First-principles data

B3LYP-D4/C-PCM with 12 explicit outer waters gives aqueous-phase [MoO(C₂H₄NO₂)(OH)₂(H₂O)] (octahedral, doublet, ligand bound by 1 amine N and 1 carboxyl O; ligand, in any protonation state: glycinate) a number of hydrogen bonds accepted from outer-sphere water molecules of 6.